Compound	Space group	Case	Theory	Remark	Result
BMe3 adsorbed on α-cristobalite SiO2(101) with 2.4 OSiMe3 and 2.4 OH per nm²	-	molecularly adsorbed at 0.61 per nm²	ωB97M-V//r²SCAN+rVV10	not checked against measurements; one of several forms of this termination	adsorption energy (negative if bound) -0.48 eV
polar o-Hf₀.₅Zr₀.₅O₂ with 6.25% of the cations replaced by Y and 1.56% of the O sites left vacant as compensation	-	in-plane lattice fixed to the polar phase's (001) plane at +1% biaxial strain, most stable orientation of this phase, one Hf₁₅Zr₁₅Y₂O₆₃ special quasirandom structure	DFT-r2SCAN	not checked against measurements	energy relative to the polar Pca21 film -5.4 meV per formula unit
amorphous Si₃N₄ with 4.3 NH₂ and 4.3 NH per 100 Å² of surface	-	reaction N-H* + Ru(EtCp)(dmpd) → N-Ru(EtCp)* + Hdmpd (Ru(EtCp)(dmpd) = (2,4-dimethylpentadienyl)(ethylcyclopentadienyl)ruthenium) at a full inhibitor layer of butanal (bound by butanal → C4H8O*; 0.9 per nm²), 1.16 nm² supercell	r²SCAN+rVV10	not checked against measurements; its edge-sharing tetrahedra may be unusually reactive; one patch of a glass that a learned potential made; the slab has a lower form	reaction energy (from the separated reactants to the adsorbed products) -0.25 eV; reaction energy (from the separated reactants to the separated products) 0.68 eV
an adlayer of OH on Al-terminated Al3Ti(110)	-	1.4 nm² cell	RPBE//rev-vdW-DF2	not checked against measurements; the surface itself rearranges	mean formation energy per adsorbate (10.7 per nm², against H2O(g) and H2(g)) -1.00 eV; mean formation energy per adsorbate (12.9 per nm², against H2O(g) and H2(g)) -1.00 eV; mean formation energy per adsorbate (15.0 per nm², against H2O(g) and H2(g)) -0.91 eV
monoclinic hafnium oxide	P2₁/c	Ba replacing Hf complexed with C replacing O, charge +2, at a 3-fold site of O, C1 symmetry, local vibrational mode: the highest of 3, mainly a stretch of O-C	HSE06 at r²SCAN's lattice	its lab check passed, but had no case like this; the structure may be metastable in r2SCAN	harmonic wavenumber 1394 cm-1
Be-doped rock-salt MgO (2 Be replacing Mg in 16 formula units)	-	one quasi-random cell, (001) film at +1% biaxial strain, space group P1, pseudocubic axes a ≤ b, single domain at 0 K and fixed strain	DFT (LDA)	not checked against measurements; r2SCAN+rVV10 misses the rise in permittivity seen in real (Be,Mg)O films	permittivity between fields of ±1 MV/cm (normal to the film) 8.97; polarization induced by 1 MV/cm (normal to the film, in the stiffer sense) 0.70 μC/cm²; energy density stored at 1 MV/cm (normal to the film, in the stiffer sense) 0.35 J/cm³
Si(100)-(2×1) with the dangling bond of each dimer atom saturated by H	-	band of the symmetric C-H stretch of CH2 bonded to C and Si (mixed with the C-H stretch of CH2 bonded to two C; one mode per cell) at the reacting site after the step Si-H* + Si(nPr)(OMe)3 → Si-Si(nPr)(OMe)2* + MeOH, cell area 1.2 nm²	rev-vdW-DF2	not checked against measurements; the product may have lower forms	infrared intensity (per cell, field normal to the surface) 11 km/mol
SiOₓ glass (x = 1.5, simulated as Si₄₄O₆₆)	-	reaction Si-Si + NH3 → Si-NH2 + H-Si of one molecule with one Si-Si bond, at the bond with the most stable TS found	PBE0-D3(BJ) on r²SCAN+rVV10 geometries	barely checked against measurements; the glass is a bond-switching model; probably about 0.2 eV too low, to judge by coupled cluster on molecules	activation barrier (from the molecule's lowest state beside the bond) 1.28 eV